Simulation summary

Calculations on K₄HF₃ (No. 221) with r2SCAN yield a V/N of 19.4 A^3/atom.

With r²SCAN+rVV10, we obtain for LiMnP2S6 (C2/c) a V/N of 20.9 A^3/atom.

With r2SCAN, we obtain for Ni₄MoTi₅ (No. 123) a V/N of 13.9 A^3/atom.

With r²SCAN+rVV10, we obtain for ZrRb₂Cl₄F₂ (No. 12) a V/N of 24.6 A^3/atom.

With r2SCAN, we obtain for AgAu₂Sb (No. 123) a V/N of 19.6 A^3/atom.

With r²SCAN+U+rVV10, we obtain for CoNa₄Br₆ (No. 9) a V/N of 30.2 A^3/atom.

With r2SCAN, we obtain for Mg2RhCu3 (R-3m) a V/N of 14.4 A^3/atom.

With r2SCAN, we obtain for Os₃ZrSc₂Si₃ (No. 38) a V/N of 15.5 A^3/atom.

Calculations on NdPrTl₂S₄ (No. 10) with r²SCAN+rVV10 yield a V/N of 27.9 A^3/atom.

With r2SCAN, we obtain for AgPd₆Rh (No. 123) a V/N of 15.1 A^3/atom.

Calculations on Sn₅Ca (No. 71) with r2SCAN yield a V/N of 28.1 A^3/atom.

Calculations on Y₃ErLi₄Se₈ (No. 166) with r2SCAN yield a V/N of 23.1 A^3/atom.

Calculations on SnPd₈Sb₂ (No. 12) with r2SCAN yield a V/N of 16.8 A^3/atom.

With r2SCAN, we obtain for Ga₄Ru₅Ti (No. 123) a V/N of 13.7 A^3/atom.

With r2SCAN, we obtain for TiYSbO₆ (No. 149) a V/N of 12.5 A^3/atom.

Calculations on Ac₄BCl₅ (No. 71) with r²SCAN+rVV10 yield a V/N of 30.7 A^3/atom.

With r²SCAN+U, we obtain for CoLa₄O₈ (No. 15) a V/N of 14.0 A^3/atom.

Calculations on Cs3TeO4F (P-43m) with r²SCAN+rVV10 yield a V/N of 25.4 A^3/atom.

Calculations on InSr₂Si (No. 38) with r2SCAN yield a V/N of 32.1 A^3/atom.

Calculations on AlCaSi₂ (No. 164) with r2SCAN yield a V/N of 21.1 A^3/atom.

With r2SCAN, we obtain for Al₂Pd₄Ba₃ (No. 12) a V/N of 25.9 A^3/atom.

Calculations on IrFe₃Nb₂ (No. 194) with r2SCAN yield a V/N of 14.3 A^3/atom.

With r2SCAN, we obtain for Zn₃Ni₇Y₂ (No. 10) a V/N of 14.0 A^3/atom.

Calculations on MgYB₄ (No. 55) with r2SCAN yield a V/N of 10.8 A^3/atom.

With r2SCAN, we obtain for Ir₄CoY₂Si₃ (No. 115) a V/N of 16.5 A^3/atom.

Calculations on Pd₈Ge₂Te (No. 12) with r2SCAN yield a V/N of 15.9 A^3/atom.

Calculations on ThNaRbSe₃ (No. 11) with r²SCAN+rVV10 yield a V/N of 30.5 A^3/atom.

With r2SCAN, we obtain for Mg3Al13 (Amm2) a V/N of 17.0 A^3/atom.

With r2SCAN, we obtain for ZnAg₅Sr₆ (No. 65) a V/N of 29.5 A^3/atom.

Calculations on Ga₄Pt₂CaBa (No. 38) with r2SCAN yield a V/N of 21.9 A^3/atom.

With r2SCAN, we obtain for TcSr₃LiO₆ (No. 167) a V/N of 13.6 A^3/atom.

Calculations on Ga₁₂Pt₇Y₂ (No. 174) with r2SCAN yield a V/N of 16.9 A^3/atom.